DFT results

Formula & System & Functional & Remark & Result \\
\hline
silicon dangling bond back-bonded to three silicon atoms near the interface of Si2N2O with Si(001) & 1.0 Å into the Si from interface 2, total charge +1, reaction: Si-H → bare Si + H in a nearby bond & r2SCAN + transition-state theory with a kT/h prefactor & one path at one site in one model; the products have a lower arrangement; the same calculation in HSE06 missed its lab check & log10 k_r (s⁻¹, ZPE-corrected, T = 125 °C) 8.7; log10 k_r (s⁻¹, ZPE-corrected, T = 400 °C) 10.6 \\
H2O* dissociation to OH* + H* at the (0001) surface of cobalt & - & rev-vdW-DF2 & this method missed its lab check & intrinsic activation energy of the surface step, from the adsorbed reactant 0.90 eV; transition-state energy referenced to the vapor-phase reactant 0.46 eV \\
(110) surface of silicon with every outermost atom terminated by a single hydrogen atom & etch step (*Si)(*SiH)2Si(OH) + H2O(g) → (*SiH)2Si(OH)2 + *SiH (H2O breaking the Si-Si back bond), simulation cell of 1.25 nm² & r2SCAN+rVV10 & its k-points omit Γ, so the gap may be too wide & highest occupied level of the slab relative to the vacuum level before reaction -5.38 eV; lowest unoccupied level of the slab relative to the vacuum level before reaction -3.31 eV \\
individual Si atom on an uncovered GaN(10-10) substrate & - & rev-vdW-DF2 & not checked against measurements; the adatom is metastable, as it's lower once it enters or rearranges the surface & adatom adsorption energy E_ads (gas-phase atom as zero, negative if bound) -3.672 eV \\